Simulation summary

Compound & Symmetry & Case & Functional & Remark & Result \\
\hline
HfIr5Al4 & P4/mmm & (110) surface, 6.3 Å film & hybrid DFT (HSE06) & - & mean density of states in a window of roughly ±0.2 eV centred on E_F 0.416 states/eV per atom \\
hexagonal MnCoGe & No. 194 & (10-10) facet, t_film = 10.4 Å & DFT (PBEsol) & - & mean density of states in a window of roughly ±0.2 eV centred on E_F 0.875 states/eV per atom; spin polarization around the Fermi energy -16.10 %; maximum spin magnetic moment on a single atom 2.678 μ_B \\
tetragonal Pt3Cu4 & No. 139 & - & DFT (PBEsol) & - & mean density of states in a window of roughly ±0.2 eV centred on E_F 0.643 states/eV per atom; G_Hill 74.18 GPa; Hill-averaged Young's modulus 199.5 GPa; stiffness matrix element C11 340.1 GPa; stiffness matrix element C12 144.0 GPa; stiffness matrix element C13 192.3 GPa \\
tetragonal Sc2HfRu3 & No. 123 & (101) facet, t_film = 9.1 Å & rev-vdW-DF2 & - & mean density of states in a window of roughly ±0.2 eV centred on E_F 0.800 states/eV per atom \\
rhombohedral TiZrTaSe6 & No. 146 & - & r2SCAN+rVV10 & - & mean density of states in a window of roughly ±0.2 eV centred on E_F 0.414 states/eV per atom \\
Au2SiTe4 & - & slab model of the (101) surface, thickness ≈ 10 Å, indices referred to the ordered cell, S substituted for the outermost Te & MVS & - & mean density of states in a window of roughly ±0.2 eV centred on E_F 0.488 states/eV per atom \\
monoclinic Co5Pt2 & No. 12 & - & hybrid DFT (HSE06) & - & mean density of states in a window of roughly ±0.2 eV centred on E_F 0.342 states/eV per atom; spin polarization around the Fermi energy -38.46 %; maximum spin magnetic moment on a single atom 2.153 μ_B \\
trigonal TaNbAgS4 & No. 156 & 2D sheet, 1 monolayer & rVV10 & - & mean density of states in a window of roughly ±0.2 eV centred on E_F 0.419 states/eV per atom \\
tetragonal HfNiSi2 & No. 129 & (100) facet, t_film = 7.3 Å & DFT (r2SCAN) & - & mean density of states in a window of roughly ±0.2 eV centred on E_F 0.520 states/eV per atom \\
orthorhombic Ti6TaIn5 & No. 65 & (010) facet, t_film = 19.7 Å & DFT (PBEsol) & - & mean density of states in a window of roughly ±0.2 eV centred on E_F 1.041 states/eV per atom \\
Sc3Ga4Ge2 & P-62m & - & r2SCAN+SOC & - & mean density of states in a window of roughly ±0.2 eV centred on E_F 0.392 states/eV per atom \\
rhombohedral Pt2Cu & No. 166 & (10-11) facet, t_film = 11.6 Å & DFT (PBEsol) & - & mean density of states in a window of roughly ±0.2 eV centred on E_F 1.095 states/eV per atom \\
orthorhombic TaNbWSi6 & No. 42 & (110) facet, t_film = 8.0 Å & hybrid DFT (HSE06) & - & mean density of states in a window of roughly ±0.2 eV centred on E_F 0.310 states/eV per atom \\
orthorhombic TaNiB & No. 63 & (001) facet, t_film = 7.6 Å & DFT (r2SCAN) & doubtful & mean density of states in a window of roughly ±0.2 eV centred on E_F 0.599 states/eV per atom \\
tetragonal Pd5Cu4 & No. 139 & - & DFT (PBEsol) & - & mean density of states in a window of roughly ±0.2 eV centred on E_F 0.794 states/eV per atom \\
monoclinic HfTaSe2Te2 & No. 10 & 2D sheet, 1 monolayer & r2SCAN+D3(BJ) & - & mean density of states in a window of roughly ±0.2 eV centred on E_F 0.446 states/eV per atom \\